r²SCAN with HSE06 band edges run on half-Heusler ScNiBi (F-43m), Sb on Bi's site, in the growth that favours it most finished: E_form (E_F at midgap) = -0.03 eV
DFT-r2SCAN run on divanadium trisulfide (P-1), (11-1) surface plane, 3 S termination above 4 V finished: WF = 5.2 eV
DFT-r2SCAN run on cubic antiperovskite Ca3BiN, self-trapped electron (remark: no self-trapped carrier was found) finished: polaron self-trapping energy = 0.00 eV
DFT-r2SCAN run on Sc0.25Lu0.75Ag4 (I4/m), random alloy finished: mean first-shell distance R for Lu–Ag pairs = 2.98 Å, mean first-shell distance R for Sc–Ag pairs = 2.95 Å
DFT-r2SCAN run on Ba8CuIn2 (C2/m), (010) surface plane, Ba8CuIn2 termination above Ba8CuIn2 finished: γ_surf = 0.4 J m-2
r²SCAN on a learned potential's paths run on Sc2Ir5Ge (Pbam), Ir migration by the vacancy mechanism, path: the easiest that leads in all three directions finished: 3D migration barrier = 2.47 eV
DFT-r2SCAN run on BaO3 (Aea2), (011) surface plane, half a plane of Ba termination above half a plane of O and O, from the bulk band edges finished: ionization potential (IP) = 3.6 eV
PBE0 run on monoclinic HfO2 (P21/c), N on O's site next to S on O's site (remark: N_O–S_O(+7) has rearranged away from the named sites; N_O–S_O(+7) may not be converged; the host may rearrange around N_O(+3); a level of N_O–S_O may be missing) finished: E_bind (N(O)^{•••} + S(O)^{••••} → (N(O)-S(O))^{•••••••}, positive if bound) = 1.18 eV
DFT-r2SCAN run on Ca3Au3In (Pnma), (001) surface plane, half a plane of Ca termination above Au finished: γ_surf = 0.9 J m-2
DFT-r2SCAN run on Zn2SeS (P-4m2), (001) surface plane, half a plane of Zn termination above Se, from the bulk band edges finished: ionization potential (IP) = 5.6 eV
DFT-r2SCAN run on YCo5 (P6/mmm), (10-10) surface, ending in YCo over Co finished: WF = 3.2 eV
DFT-r2SCAN run on Ca7In3O2 (Cmmm), (110) surface, ending in half a plane of Ca over CaO, Ca and In finished: WF = 2.7 eV
DFT-r2SCAN run on GdV2Al20 (Fd-3m), (100) surface plane, Gd (out of GdAl4) termination above 4 Al finished: WF = 3.8 eV
r²SCAN+rVV10 with HSE06 band edges run on BaIn2Se4 (Fddd), selenium interstitial finished: unpaired-spin count for q = +2 = 0.00, unpaired-spin count for q = +1 = 1, unpaired-spin count for q = 0 = 0.00, unpaired-spin count for q = -2 = 0.00
CCSD(T) embedded in RPA+ run on 3C-carborundum, Sn(i) diffusion, q=+4 (remark: this method missed its lab check) finished: three-dimensional diffusion barrier = 4.94 eV
DD-RSH-CAM run on berlinite-type gallium(III) phosphate, substitutional sulfur on the oxygen site, 6c site (0.13, 0.73, 0.8) finished: E(2+/1+) - E_VBM = 2.42 eV, E_CBM - E(2+/1+) = 7.11 eV, E(1+/0) - E_VBM = 3.30 eV, E_CBM - E(1+/0) = 6.23 eV
DFT-HSE06 run on K2Zn2Si8O19 (C2), (20-1) surface, ending in O over Zn and O, from the bulk band edges finished: ionization potential (IP) = 8.8 eV
DFT-r2SCAN run on Be2SnSiP4 (I-4), (101) surface, ending in P over Be and P finished: WF = 5.5 eV
DFT-r2SCAN run on Ba3V2O3S4 (P63), (11-20) surface, ending in Ba over S finished: outward relaxation of surface Ba atoms relative to the slab center = -0.19 Å
r²SCAN with HSE06 band edges run on Tb3CuSnS7 (P63), terbium-on-copper antisite defect finished: number of unpaired electrons outside 4f shells in charge state +2 = 0.00, number of unpaired electrons outside 4f shells in charge state +1 = 1, number of unpaired electrons outside 4f shells in charge state 0 = 0.00
DFT-r2SCAN run on ZnGaAlO4 (Imma), (110) surface, ending in half a plane of Zn over 2 O, from the bulk band edges finished: electron affinity (EA) = 2.9 eV
r²SCAN+rVV10 run on La3Au3Bi4 (I-43d), (110) surface plane, LaAu termination above Bi, from the bulk band edges finished: electron affinity (EA) = 3.5 eV
DFT-r2SCAN run on ZrFe4Si2 (Pnnm), (010) surface plane, half a plane of Zr termination above Fe finished: outward relaxation of surface Zr atoms relative to the slab center = -0.32 Å
r²SCAN+rVV10 run on C8H8Cu2N8 (P21/c), (011) surface, ending in N over N2H finished: γ_surf = 0.5 J m-2